{"compound": "MnZn2InN", "space_group": "P4/mmm", "method": "MS-B86bl", "calculated band gap Eg [eV]": 0.00}